Calculated properties

1. P1 Sb1 Sr2 Zn1 [#36]: r2SCAN+rVV10 shear modulus 29.4 GPa, Young's modulus 71.8 GPa, Poisson ratio 0.22, density 4.54 g/cm³, hydrostatic bulk modulus 41.5 GPa, universal anisotropy index 0.21
2. Ca2IrCuN [P4/mmm]: r2SCAN interband ε2 (3 eV) 7.0, interband ε2 (5 eV) 3.1